amorphous gallium zinc oxide with an atomic Ga:Zn ratio of 1:1, O atom (bonded to 2 Ga and 1 Zn; 2.84 Å from the defect) at an O vacancy holding one H (charge +1; as H on metal; the missing O was bonded to 1 Ga and 2 Zn; nearest metals Zn at 2.0 Å, Ga at 2.1 Å, Zn at 2.3 Å, Ga at 2.9 Å and Ga at 3.2 Å)
functional: r2SCAN meta-GGA
remark: not checked against measurements; a learned potential made the glass; without the cell's charged background, about 0.2 eV higher per unit of positive charge; with the core hole its sign may differ
initial-state oxygen 1s core-electron binding energy minus its mean value in the film without defects: 0.30 eV
initial-state ΔBE(O 1s) vs. the same atom without the defect: 0.19 eV

amorphous 1:3:2 indium-gallium-zinc oxide, O atom (bonded to 1 In, 1 Ga and 2 Zn; 2.78 Å from the defect) at an O vacancy (charge +2; the missing O was bonded to 2 Ga and 1 Zn; nearest metals Ga at 1.9 Å, Zn at 2.1 Å, Ga at 2.6 Å, Ga at 3.2 Å and Zn at 3.3 Å)
functional: r2SCAN meta-GGA
remark: not checked against measurements; a learned potential made the glass; without the cell's charged background, about 0.2 eV higher per unit of positive charge; with the core hole its sign may differ
initial-state oxygen 1s core-electron binding energy minus its mean value in the film without defects: 0.23 eV
initial-state ΔBE(O 1s) vs. the same atom without the defect: -0.07 eV

amorphous 4:1:1 indium-gallium-zinc oxide, O atom (bonded to 4 In; 3.70 Å from the defect) at interstitial H (charge +1; as a hydroxyl; nearest metals Zn at 2.4 Å, Ga at 2.5 Å, In at 2.6 Å, In at 2.8 Å and In at 2.9 Å)
functional: r2SCAN meta-GGA
remark: not checked against measurements; a learned potential made the glass; without the cell's charged background, about 0.2 eV higher per unit of positive charge; with the core hole its sign may differ
initial-state oxygen 1s core-electron binding energy minus its mean value in the film without defects: 0.33 eV
initial-state ΔBE(O 1s) vs. the same atom without the defect: 0.03 eV

amorphous In-Ga-Zn oxide (In:Ga:Zn = 3:2:1), O atom (neighbours Ga at 1.81 Å (which has 4 O), In at 2.14 Å (6 O), In at 2.21 Å (5 O); 3.12 Å from the defect) at an O vacancy (charge 0; the missing O was bonded to 1 In, 1 Ga and 2 Zn; nearest metals Ga at 1.7 Å, Zn at 2.0 Å, In at 2.4 Å, Zn at 2.5 Å and Ga at 3.2 Å)
functional: r2SCAN meta-GGA
remark: not checked against measurements; a learned potential made the glass; with the core hole its sign may differ
initial-state oxygen 1s core-electron binding energy minus its mean value in the film without defects: -0.15 eV
initial-state ΔBE(O 1s) vs. the same atom without the defect: -0.89 eV

amorphous Ga2O3, O atom (bonded to 3 Ga; 2.73 Å from the defect) at an O vacancy (charge 0; the missing O was bonded to 3 Ga; nearest metals Ga at 1.4 Å, Ga at 1.5 Å, Ga at 2.3 Å, Ga at 3.3 Å and Ga at 3.3 Å)
functional: r2SCAN meta-GGA
remark: not checked against measurements; a learned potential made the glass; with the core hole its sign may differ
initial-state oxygen 1s core-electron binding energy minus its mean value in the film without defects: 0.53 eV
initial-state ΔBE(O 1s) vs. the same atom without the defect: 0.14 eV

amorphous 1:4:1 indium-gallium-zinc oxide, O atom (bonded to 1 In and 2 Ga; 3.39 Å from the defect) at interstitial H (charge -1; as a hydroxyl; nearest metals Ga at 2.4 Å, Ga at 2.6 Å, Zn at 2.7 Å, Ga at 2.8 Å and In at 3.0 Å)
functional: r2SCAN meta-GGA
remark: not checked against measurements; a learned potential made the glass; it may ionize in a larger cell; metals trap two of the electrons, and in HSE06 such forms are almost never as stable as charge +1; without the cell's charged background, about 0.2 eV higher per unit of positive charge; with the core hole its sign may differ
initial-state oxygen 1s core-electron binding energy minus its mean value in the film without defects: -0.18 eV
initial-state ΔBE(O 1s) vs. the same atom without the defect: 0.13 eV

amorphous In-Ga oxide (In:Ga = 2:1), O atom (bonded to 2 In and 1 Ga; 2.58 Å from the defect) at interstitial H (charge +1; as a hydroxyl; nearest metals In at 2.5 Å, In at 2.6 Å, In at 2.7 Å, In at 2.7 Å and Ga at 3.2 Å)
functional: r2SCAN meta-GGA
remark: not checked against measurements; a learned potential made the glass; without the cell's charged background, about 0.2 eV higher per unit of positive charge; with the core hole its sign may differ
initial-state oxygen 1s core-electron binding energy minus its mean value in the film without defects: 0.47 eV
initial-state ΔBE(O 1s) vs. the same atom without the defect: 0.01 eV

amorphous indium gallium oxide with an atomic In:Ga ratio of 1:1, O atom (bonded to 1 In and 2 Ga; 3.03 Å from the defect) at an O vacancy holding two H (charge 0; as two H on metals; the missing O was bonded to 3 Ga; nearest metals Ga at 1.6 Å, Ga at 2.1 Å, Ga at 2.4 Å, In at 3.3 Å and Ga at 3.4 Å)
functional: r2SCAN meta-GGA
remark: not checked against measurements; a learned potential made the glass; includes a lasting rearrangement of the glass; with the core hole its sign may differ
initial-state oxygen 1s core-electron binding energy minus its mean value in the film without defects: -0.04 eV
initial-state ΔBE(O 1s) vs. the same atom without the defect: -0.14 eV

amorphous gallium zinc oxide with an atomic Ga:Zn ratio of 5:1, O atom (bonded to 2 Ga and 1 Zn; 2.23 Å from the defect) at interstitial H (charge -1; as a hydroxyl; nearest metals Ga at 2.4 Å, Ga at 2.6 Å, Ga at 2.7 Å, Zn at 3.0 Å and Ga at 3.2 Å)
functional: r2SCAN meta-GGA
remark: not checked against measurements; a learned potential made the glass; metals trap two of the electrons; without the cell's charged background, about 0.2 eV higher per unit of positive charge; with the core hole its sign may differ
initial-state oxygen 1s core-electron binding energy minus its mean value in the film without defects: -0.56 eV
initial-state ΔBE(O 1s) vs. the same atom without the defect: 0.12 eV

amorphous In-Ga-Zn oxide (In:Ga:Zn = 1:2:1), O atom (bonded to 2 In and 2 Ga; 3.06 Å from the defect) at interstitial H (charge +1; as a hydroxyl; nearest metals Ga at 2.5 Å, Ga at 2.5 Å, Zn at 2.9 Å, In at 3.0 Å and In at 4.0 Å)
functional: r2SCAN meta-GGA
remark: not checked against measurements; a learned potential made the glass; includes a lasting rearrangement of the glass; without the cell's charged background, about 0.2 eV higher per unit of positive charge; with the core hole its sign may differ
initial-state oxygen 1s core-electron binding energy minus its mean value in the film without defects: 0.18 eV
initial-state ΔBE(O 1s) vs. the same atom without the defect: 0.07 eV

amorphous 1:3:6 indium-gallium-zinc oxide, O atom (bonded to 2 In and 2 Zn; 3.50 Å from the defect) at interstitial H (charge -1; as a hydroxyl; nearest metals Zn at 2.5 Å, Zn at 2.6 Å, In at 2.7 Å, In at 2.8 Å and In at 3.1 Å)
functional: r2SCAN meta-GGA
remark: not checked against measurements; a learned potential made the glass; metals trap two of the electrons, and in HSE06 such forms are almost never as stable as charge +1; without the cell's charged background, about 0.2 eV higher per unit of positive charge; with the core hole its sign may differ
initial-state oxygen 1s core-electron binding energy minus its mean value in the film without defects: 0.38 eV
initial-state ΔBE(O 1s) vs. the same atom without the defect: -0.05 eV

amorphous InGaZnO4 of low density (5.24 g/cm³), O atom (bonded to 2 Ga; 2.61 Å from the defect) at an O vacancy holding one H (charge -1; as H on metal; the missing O was bonded to 1 In, 1 Ga and 1 Zn; nearest metals Ga at 1.5 Å, Zn at 1.7 Å, In at 2.3 Å, Zn at 3.0 Å and Zn at 3.3 Å)
functional: r2SCAN meta-GGA
remark: not checked against measurements; a learned potential made the glass; it may ionize in a larger cell; metals trap two of the electrons, and in HSE06 such forms are almost never as stable as charge +1; without the cell's charged background, about 0.2 eV higher per unit of positive charge; with the core hole its sign may differ
initial-state oxygen 1s core-electron binding energy minus its mean value in the film without defects: -0.77 eV
initial-state ΔBE(O 1s) vs. the same atom without the defect: -0.04 eV

amorphous 3:1:1 indium-gallium-zinc oxide, O atom (bonded to 4 In; 2.96 Å from the defect) at interstitial H (charge +1; as a hydroxyl; nearest metals In at 2.5 Å, Ga at 2.6 Å, Zn at 2.6 Å, In at 2.6 Å and In at 2.7 Å)
functional: r2SCAN meta-GGA
remark: not checked against measurements; a learned potential made the glass; without the cell's charged background, about 0.2 eV higher per unit of positive charge; with the core hole its sign may differ
initial-state oxygen 1s core-electron binding energy minus its mean value in the film without defects: 0.13 eV
initial-state ΔBE(O 1s) vs. the same atom without the defect: 0.02 eV

amorphous indium zinc oxide with an atomic In:Zn ratio of 1:3, O atom (bonded to 3 In and 1 Zn; to 2 In and 2 Zn without the defect; 3.13 Å from the defect) at an O vacancy holding one H (charge +1; as H on metal; the missing O was bonded to 3 In and 1 Zn; nearest metals In at 2.0 Å, In at 2.3 Å, Zn at 2.6 Å, In at 2.7 Å and In at 3.6 Å)
functional: r2SCAN meta-GGA
remark: not checked against measurements; a learned potential made the glass; without the cell's charged background, about 0.2 eV higher per unit of positive charge; with the core hole its sign may differ
initial-state oxygen 1s core-electron binding energy minus its mean value in the film without defects: -0.02 eV
initial-state ΔBE(O 1s) vs. the same atom without the defect: 0.02 eV

amorphous indium zinc oxide with an atomic In:Zn ratio of 2:1, O atom (bonded to 4 In; 3.13 Å from the defect) at an O vacancy holding two H (charge +2; as one H on metal and a hydroxyl; the missing O was bonded to 4 In; nearest metals In at 1.9 Å, In at 2.0 Å, In at 2.4 Å, In at 2.6 Å and In at 3.3 Å)
functional: r2SCAN meta-GGA
remark: not checked against measurements; a learned potential made the glass; includes a lasting rearrangement of the glass; without the cell's charged background, about 0.2 eV higher per unit of positive charge; with the core hole its sign may differ
initial-state oxygen 1s core-electron binding energy minus its mean value in the film without defects: -0.03 eV
initial-state ΔBE(O 1s) vs. the same atom without the defect: 0.04 eV

amorphous indium zinc oxide with an atomic In:Zn ratio of 1:5, O atom (bonded to 4 Zn; 3.18 Å from the defect) at interstitial H (charge +1; as a hydroxyl; nearest metals Zn at 2.3 Å, Zn at 2.4 Å, Zn at 2.6 Å, Zn at 2.7 Å and Zn at 2.8 Å)
functional: r2SCAN meta-GGA
remark: not checked against measurements; a learned potential made the glass; includes a lasting rearrangement of the glass; without the cell's charged background, about 0.2 eV higher per unit of positive charge; with the core hole its sign may differ
initial-state oxygen 1s core-electron binding energy minus its mean value in the film without defects: 0.31 eV
initial-state ΔBE(O 1s) vs. the same atom without the defect: 0.14 eV

amorphous 10:1:1 indium-gallium-zinc oxide, O atom (bonded to 3 In and 1 Zn; 3.51 Å from the defect) at interstitial H (charge -1; as a hydroxyl; nearest metals Ga at 2.7 Å, Zn at 2.7 Å, In at 2.8 Å, In at 3.0 Å and In at 3.2 Å)
functional: r2SCAN meta-GGA
remark: not checked against measurements; a learned potential made the glass; it may ionize in a larger cell; metals trap two of the electrons, and in HSE06 such forms are almost never as stable as charge +1; includes a lasting rearrangement of the glass; without the cell's charged background, about 0.2 eV higher per unit of positive charge; with the core hole its sign may differ
initial-state oxygen 1s core-electron binding energy minus its mean value in the film without defects: 0.46 eV
initial-state ΔBE(O 1s) vs. the same atom without the defect: -0.32 eV

amorphous 2:1:3 indium-gallium-zinc oxide, O atom (bonded to 2 In, 1 Ga and 1 Zn; 3.65 Å from the defect) at interstitial H (charge +1; as a hydroxyl; nearest metals In at 2.5 Å, In at 2.7 Å, In at 2.8 Å, Zn at 2.9 Å and Zn at 3.1 Å)
functional: r2SCAN meta-GGA
remark: not checked against measurements; a learned potential made the glass; without the cell's charged background, about 0.2 eV higher per unit of positive charge; with the core hole its sign may differ
initial-state oxygen 1s core-electron binding energy minus its mean value in the film without defects: 0.38 eV
initial-state ΔBE(O 1s) vs. the same atom without the defect: -0.01 eV

amorphous 1:1:4 indium-gallium-zinc oxide, O atom (bonded to 2 Ga and 1 Zn; 2.78 Å from the defect) at interstitial H (charge -1; as a hydroxyl; nearest metals Zn at 2.3 Å, Zn at 2.5 Å, Zn at 2.5 Å, Zn at 2.6 Å and Ga at 2.9 Å)
functional: r2SCAN meta-GGA
remark: not checked against measurements; a learned potential made the glass; it may ionize in a larger cell; metals trap two of the electrons, and in HSE06 such forms are almost never as stable as charge +1; includes a lasting rearrangement of the glass; without the cell's charged background, about 0.2 eV higher per unit of positive charge; with the core hole its sign may differ
initial-state oxygen 1s core-electron binding energy minus its mean value in the film without defects: -0.06 eV
initial-state ΔBE(O 1s) vs. the same atom without the defect: -0.07 eV

amorphous In-Ga-Zn oxide (In:Ga:Zn = 5:1:6), O atom (bonded to 2 In and 2 Zn; 2.97 Å from the defect) at an O vacancy holding one H (charge -1; as H on metal; the missing O was bonded to 4 Zn; nearest metals Zn at 1.8 Å, Zn at 1.9 Å, Zn at 2.1 Å, Zn at 2.1 Å and Ga at 3.5 Å)
functional: r2SCAN meta-GGA
remark: not checked against measurements; a learned potential made the glass; it may ionize in a larger cell; metals trap two of the electrons, and in HSE06 such forms are almost never as stable as charge +1; without the cell's charged background, about 0.2 eV higher per unit of positive charge; with the core hole its sign may differ
initial-state oxygen 1s core-electron binding energy minus its mean value in the film without defects: -0.13 eV
initial-state ΔBE(O 1s) vs. the same atom without the defect: -0.29 eV

amorphous In-Ga-Zn oxide (In:Ga:Zn = 5:1:3), O atom (bonded to 2 In and 1 Zn; 2.51 Å from the defect) at interstitial H (charge -1; as H on metal; nearest metals In at 1.8 Å, In at 1.9 Å, Zn at 2.7 Å, Zn at 3.4 Å and In at 3.4 Å)
functional: r2SCAN meta-GGA
remark: not checked against measurements; a learned potential made the glass; usually not the lowest form at this charge; includes a lasting rearrangement of the glass; without the cell's charged background, about 0.2 eV higher per unit of positive charge; with the core hole its sign may differ
initial-state oxygen 1s core-electron binding energy minus its mean value in the film without defects: -0.40 eV
initial-state ΔBE(O 1s) vs. the same atom without the defect: -0.28 eV

amorphous indium zinc oxide with an atomic In:Zn ratio of 1:2, O atom (bonded to 2 In and 2 Zn; to 2 In and 3 Zn without the defect; 3.30 Å from the defect) at an O vacancy (charge 0; the missing O was bonded to 1 In and 3 Zn; nearest metals Zn at 1.7 Å, In at 2.4 Å, Zn at 2.4 Å, Zn at 2.7 Å and Zn at 3.0 Å)
functional: r2SCAN meta-GGA
remark: not checked against measurements; a learned potential made the glass; with the core hole its sign may differ
initial-state oxygen 1s core-electron binding energy minus its mean value in the film without defects: -0.04 eV
initial-state ΔBE(O 1s) vs. the same atom without the defect: -0.28 eV

amorphous 2:3:1 indium-gallium-zinc oxide, O atom (bonded to 1 In, 2 Ga and 1 Zn; 2.70 Å from the defect) at an O vacancy with one H 6.0 Å away (charge -1; as H on metal; the missing O was bonded to 1 In and 2 Ga; the metals nearest to the vacant site are In at 2.0 Å, Zn at 2.3 Å, Ga at 2.5 Å, Ga at 3.0 Å and In at 3.1 Å)
functional: r2SCAN meta-GGA
remark: not checked against measurements; a learned potential made the glass; it may ionize in a larger cell; metals trap two of the electrons, and in HSE06 such forms are almost never as stable as charge +1; without the cell's charged background, about 0.2 eV higher per unit of positive charge; with the core hole its sign may differ
initial-state oxygen 1s core-electron binding energy minus its mean value in the film without defects: 0.02 eV
initial-state ΔBE(O 1s) vs. the same atom without the defect: 0.01 eV

amorphous gallium zinc oxide with an atomic Ga:Zn ratio of 1:5, O atom (bonded to 1 Ga and 2 Zn; 2.79 Å from the defect) at an O vacancy (charge +2; the missing O was bonded to 1 Ga and 3 Zn; nearest metals Zn at 2.3 Å, Zn at 2.4 Å, Zn at 2.5 Å, Ga at 3.1 Å and Zn at 3.4 Å)
functional: r2SCAN meta-GGA
remark: not checked against measurements; a learned potential made the glass; includes a lasting rearrangement of the glass; without the cell's charged background, about 0.2 eV higher per unit of positive charge; with the core hole its sign may differ
initial-state oxygen 1s core-electron binding energy minus its mean value in the film without defects: 0.36 eV
initial-state ΔBE(O 1s) vs. the same atom without the defect: 0.75 eV

amorphous gallium zinc oxide with an atomic Ga:Zn ratio of 1:2, O atom (bonded to 1 Ga and 3 Zn; 3.14 Å from the defect) at an O vacancy holding two H (charge +2; as one H on metal and a hydroxyl; the missing O was bonded to 1 Ga and 3 Zn; nearest metals Zn at 1.7 Å, Zn at 2.0 Å, Zn at 2.9 Å, Ga at 3.0 Å and Zn at 3.1 Å)
functional: r2SCAN meta-GGA
remark: not checked against measurements; a learned potential made the glass; includes a lasting rearrangement of the glass; without the cell's charged background, about 0.2 eV higher per unit of positive charge; with the core hole its sign may differ
initial-state oxygen 1s core-electron binding energy minus its mean value in the film without defects: 0.11 eV
initial-state ΔBE(O 1s) vs. the same atom without the defect: 0.07 eV

amorphous gallium zinc oxide with an atomic Ga:Zn ratio of 2:1, O atom (bonded to 2 Ga and 1 Zn; 3.21 Å from the defect) at interstitial H (charge -1; as H on metal; nearest metals Ga at 1.6 Å, Zn at 1.8 Å, Ga at 2.9 Å, Ga at 3.2 Å and Zn at 3.2 Å)
functional: r2SCAN meta-GGA
remark: not checked against measurements; a learned potential made the glass; usually not the lowest form at this charge; without the cell's charged background, about 0.2 eV higher per unit of positive charge; with the core hole its sign may differ
initial-state oxygen 1s core-electron binding energy minus its mean value in the film without defects: -0.73 eV
initial-state ΔBE(O 1s) vs. the same atom without the defect: -0.33 eV

amorphous indium gallium oxide with an atomic In:Ga ratio of 1:5, O atom (bonded to 3 Ga; 2.76 Å from the defect) at an O vacancy holding one H (charge +1; as H on metal; the missing O was bonded to 3 Ga; nearest metals Ga at 2.0 Å, Ga at 2.1 Å, Ga at 2.2 Å, In at 3.5 Å and In at 3.7 Å)
functional: r2SCAN meta-GGA
remark: not checked against measurements; a learned potential made the glass; without the cell's charged background, about 0.2 eV higher per unit of positive charge; with the core hole its sign may differ
initial-state oxygen 1s core-electron binding energy minus its mean value in the film without defects: -0.56 eV
initial-state ΔBE(O 1s) vs. the same atom without the defect: -0.01 eV

amorphous indium gallium oxide with an atomic In:Ga ratio of 1:2, O atom (bonded to 1 In and 2 Ga; 3.69 Å from the defect) at an O vacancy holding one H (charge -1; as H on metal; the missing O was bonded to 1 In and 3 Ga; nearest metals Ga at 1.4 Å, Ga at 2.0 Å, Ga at 2.3 Å, In at 3.1 Å and Ga at 3.3 Å)
functional: r2SCAN meta-GGA
remark: not checked against measurements; a learned potential made the glass; metals trap two of the electrons, and in HSE06 such forms are almost never as stable as charge +1; without the cell's charged background, about 0.2 eV higher per unit of positive charge; with the core hole its sign may differ
initial-state oxygen 1s core-electron binding energy minus its mean value in the film without defects: -0.01 eV
initial-state ΔBE(O 1s) vs. the same atom without the defect: 0.02 eV

amorphous In-Zn oxide (In:Zn = 1:1), O atom (bonded to 1 In and 3 Zn; 2.94 Å from the defect) at an O vacancy holding one H (charge +1; as H on metal; the missing O was bonded to 3 In; nearest metals In at 1.9 Å, In at 2.3 Å, In at 2.6 Å, Zn at 3.3 Å and Zn at 3.3 Å)
functional: r2SCAN meta-GGA
remark: not checked against measurements; a learned potential made the glass; includes a lasting rearrangement of the glass; without the cell's charged background, about 0.2 eV higher per unit of positive charge; with the core hole its sign may differ
initial-state oxygen 1s core-electron binding energy minus its mean value in the film without defects: 0.26 eV
initial-state ΔBE(O 1s) vs. the same atom without the defect: -0.02 eV

amorphous 4:2:3 indium-gallium-zinc oxide, O atom (bonded to 2 In and 2 Zn; 3.08 Å from the defect) at an O vacancy with one H 3.5 Å away (charge -1; as H on metal; the missing O was bonded to 3 In and 1 Zn; the metals nearest to the vacant site are In at 1.9 Å, In at 2.2 Å, In at 2.2 Å, In at 2.4 Å and Zn at 2.9 Å)
functional: r2SCAN meta-GGA
remark: not checked against measurements; a learned potential made the glass; it may ionize in a larger cell; metals trap two of the electrons, and in HSE06 such forms are almost never as stable as charge +1; without the cell's charged background, about 0.2 eV higher per unit of positive charge; with the core hole its sign may differ
initial-state oxygen 1s core-electron binding energy minus its mean value in the film without defects: 0.69 eV
initial-state ΔBE(O 1s) vs. the same atom without the defect: 0.33 eV

amorphous indium gallium oxide with an atomic In:Ga ratio of 3:1, O atom (bonded to 2 In and 2 Ga; 2.92 Å from the defect) at an O vacancy (charge 0; the missing O was bonded to 3 In; nearest metals In at 1.6 Å, In at 2.2 Å, In at 2.6 Å, In at 2.8 Å and Ga at 3.0 Å)
functional: r2SCAN meta-GGA
remark: not checked against measurements; a learned potential made the glass; with the core hole its sign may differ
initial-state oxygen 1s core-electron binding energy minus its mean value in the film without defects: 0.58 eV
initial-state ΔBE(O 1s) vs. the same atom without the defect: 0.05 eV

amorphous 1:1:2 indium-gallium-zinc oxide, O atom (bonded to 2 Ga and 1 Zn; 3.66 Å from the defect) at an O vacancy with one H 3.1 Å away (charge -1; as H on metal; the missing O was bonded to 2 Ga and 1 Zn; the metals nearest to the vacant site are In at 1.8 Å, Zn at 2.1 Å, Ga at 2.7 Å, In at 3.0 Å and Ga at 3.1 Å)
functional: r2SCAN meta-GGA
remark: not checked against measurements; a learned potential made the glass; it may ionize in a larger cell; metals trap two of the electrons, and in HSE06 such forms are almost never as stable as charge +1; without the cell's charged background, about 0.2 eV higher per unit of positive charge; with the core hole its sign may differ
initial-state oxygen 1s core-electron binding energy minus its mean value in the film without defects: -0.16 eV
initial-state ΔBE(O 1s) vs. the same atom without the defect: -0.67 eV